{"compound": "NiCuIn4", "space_group": "P4/mmm", "system": "(101) surface, 3.6 Å film", "method": "r2SCAN meta-GGA", "⟨dNN⟩ [angstrom]": 2.603, "vertical distance between the film's topmost and bottommost nuclei [angstrom]": 1.575, "minimum atomic pair distance r_min [angstrom]": 2.572}
{"compound": "SnPtSSe₃", "space_group": "No. 8", "system": "2D slab, layer number N = 1", "method": "HSE06+D3", "⟨dNN⟩ [angstrom]": 2.478, "z_max − z_min of the atomic positions [angstrom]": 2.876, "lattice parameter a [angstrom]": 3.707, "b [angstrom]": 6.398}
{"compound": "Nb8Ge", "space_group": "Fmmm", "system": "(010) surface, 9.7 Å film", "method": "r2SCAN meta-GGA", "⟨dNN⟩ [angstrom]": 2.750, "vertical distance between the film's topmost and bottommost nuclei [angstrom]": 8.041, "minimum atomic pair distance r_min [angstrom]": 2.731}
{"compound": "ScPtSn", "system": "thin film exposing the (101̄0) face, about 8 Å thick, with copper in place of the outermost platinum", "method": "DFT (PBEsol)", "⟨dNN⟩ [angstrom]": 2.668, "z_max − z_min of the atomic positions [angstrom]": 6.679, "nearest-neighbour separation between a substitutional atom and the host film [angstrom]": 2.534}
{"compound": "CaPt3Si", "space_group": "I4mm", "system": "(100) surface, 8.0 Å film", "method": "r2SCAN meta-GGA", "⟨dNN⟩ [angstrom]": 2.434, "vertical distance between the film's topmost and bottommost nuclei [angstrom]": 6.550, "minimum atomic pair distance r_min [angstrom]": 2.260}
{"compound": "NbIrB₃", "space_group": "No. 63", "system": "(001)-oriented surface, 9.5 Å slab", "method": "r2SCAN meta-GGA", "⟨dNN⟩ [angstrom]": 2.003, "vertical distance between the film's topmost and bottommost nuclei [angstrom]": 8.098, "minimum atomic pair distance r_min [angstrom]": 1.739}
{"compound": "CrRu₂", "space_group": "No. 12", "system": "(001)-oriented surface, 6.0 Å slab", "method": "DFT (PBEsol)", "⟨dNN⟩ [angstrom]": 2.503, "vertical distance between the film's topmost and bottommost nuclei [angstrom]": 4.315, "minimum atomic pair distance r_min [angstrom]": 2.484}
{"compound": "MnFe₂Ni₃", "space_group": "No. 12", "system": "(100)-oriented surface, 3.7 Å slab", "method": "r2SCAN meta-GGA", "⟨dNN⟩ [angstrom]": 2.331, "vertical distance between the film's topmost and bottommost nuclei [angstrom]": 2.458, "minimum atomic pair distance r_min [angstrom]": 2.280}
{"compound": "TiFe₂Al₅", "space_group": "No. 139", "system": "(100)-oriented surface, 7.8 Å slab", "method": "r2SCAN meta-GGA", "⟨dNN⟩ [angstrom]": 2.567, "vertical distance between the film's topmost and bottommost nuclei [angstrom]": 5.941, "minimum atomic pair distance r_min [angstrom]": 2.415}
{"compound": "Hf₃Te₂", "space_group": "No. 139", "system": "2D slab, layer count 3", "method": "r2SCAN+D3(BJ)", "⟨dNN⟩ [angstrom]": 2.936, "z_max − z_min of the atomic positions [angstrom]": 24.27, "mean layer spacing [angstrom]": 9.101}
{"compound": "AlSb", "space_group": "No. 136", "system": "(101)-oriented surface, 11.3 Å slab", "method": "HSE06 hybrid DFT", "⟨dNN⟩ [angstrom]": 2.630, "vertical distance between the film's topmost and bottommost nuclei [angstrom]": 9.598, "minimum atomic pair distance r_min [angstrom]": 2.570}
{"compound": "Sc₃Ir₂In₃", "space_group": "No. 189", "system": "(101̄0)-oriented surface, 12.8 Å slab", "method": "r2SCAN meta-GGA", "⟨dNN⟩ [angstrom]": 2.736, "vertical distance between the film's topmost and bottommost nuclei [angstrom]": 11.56, "minimum atomic pair distance r_min [angstrom]": 2.571}
{"compound": "Sr₂AgO₂Br", "space_group": "No. 166", "system": "(112̄0)-oriented surface, 6.0 Å slab", "method": "HSE06 hybrid DFT", "⟨dNN⟩ [angstrom]": 2.298, "vertical distance between the film's topmost and bottommost nuclei [angstrom]": 4.495, "minimum atomic pair distance r_min [angstrom]": 2.025}
{"compound": "Hf₄VN₄", "space_group": "No. 87", "system": "(100)-oriented surface, 3.4 Å slab", "method": "DFT (PBEsol)", "⟨dNN⟩ [angstrom]": 2.059, "vertical distance between the film's topmost and bottommost nuclei [angstrom]": 2.930, "minimum atomic pair distance r_min [angstrom]": 1.985}
{"compound": "Cu₂CdGeSeTe₃", "space_group": "No. 8", "system": "(010)-oriented surface, 4.3 Å slab", "method": "HSE06 hybrid DFT", "⟨dNN⟩ [angstrom]": 2.463, "vertical distance between the film's topmost and bottommost nuclei [angstrom]": 4.232, "minimum atomic pair distance r_min [angstrom]": 2.343}
{"compound": "Y₂PdGa", "space_group": "No. 123", "system": "(110)-oriented surface, 12.4 Å slab", "method": "r2SCAN meta-GGA", "⟨dNN⟩ [angstrom]": 2.963, "vertical distance between the film's topmost and bottommost nuclei [angstrom]": 10.15, "minimum atomic pair distance r_min [angstrom]": 2.810}
{"compound": "YbAl₂Si₂", "space_group": "No. 164", "system": "(112̄0)-oriented surface, 12.4 Å slab", "method": "r2SCAN meta-GGA", "⟨dNN⟩ [angstrom]": 2.566, "vertical distance between the film's topmost and bottommost nuclei [angstrom]": 10.64, "minimum atomic pair distance r_min [angstrom]": 2.446}
{"compound": "CaPdBN", "space_group": "No. 129", "system": "(100)-oriented surface, 13.1 Å slab", "method": "r2SCAN meta-GGA", "⟨dNN⟩ [angstrom]": 1.831, "vertical distance between the film's topmost and bottommost nuclei [angstrom]": 11.36, "minimum atomic pair distance r_min [angstrom]": 1.329}
{"compound": "ordered Ga₀.₈Al₀.₂P₀.₈Sb₀.₂", "space_group": "No. 8", "system": "(010)-oriented surface, 7.9 Å slab", "method": "HSE06 hybrid DFT", "⟨dNN⟩ [angstrom]": 2.366, "vertical distance between the film's topmost and bottommost nuclei [angstrom]": 6.977, "minimum atomic pair distance r_min [angstrom]": 2.313}
{"compound": "Sc₂Te₃", "space_group": "No. 11", "system": "(010)-oriented surface, 8.1 Å slab", "method": "HSE06 hybrid DFT", "⟨dNN⟩ [angstrom]": 2.761, "vertical distance between the film's topmost and bottommost nuclei [angstrom]": 7.232, "minimum atomic pair distance r_min [angstrom]": 2.687}
{"compound": "Sc₂Mo₂C₃", "space_group": "No. 12", "system": "(001)-oriented surface, 5.2 Å slab", "method": "r2SCAN meta-GGA", "⟨dNN⟩ [angstrom]": 2.094, "vertical distance between the film's topmost and bottommost nuclei [angstrom]": 3.235, "minimum atomic pair distance r_min [angstrom]": 1.965}
{"compound": "Pt₂Ni", "space_group": "No. 139", "system": "(100)-oriented surface, 4.1 Å slab", "method": "r2SCAN meta-GGA", "⟨dNN⟩ [angstrom]": 2.471, "vertical distance between the film's topmost and bottommost nuclei [angstrom]": 2.639, "minimum atomic pair distance r_min [angstrom]": 2.241}
{"compound": "Ta₂CN", "space_group": "No. 156", "system": "(112̄0)-oriented surface, 9.7 Å slab", "method": "r2SCAN meta-GGA", "⟨dNN⟩ [angstrom]": 2.026, "vertical distance between the film's topmost and bottommost nuclei [angstrom]": 8.258, "minimum atomic pair distance r_min [angstrom]": 1.981}
{"compound": "ZnPbF₆", "space_group": "No. 148", "system": "(101̄0)-oriented surface, 4.6 Å slab", "method": "DFT (PBEsol)", "⟨dNN⟩ [angstrom]": 1.953, "vertical distance between the film's topmost and bottommost nuclei [angstrom]": 5.564, "minimum atomic pair distance r_min [angstrom]": 1.763}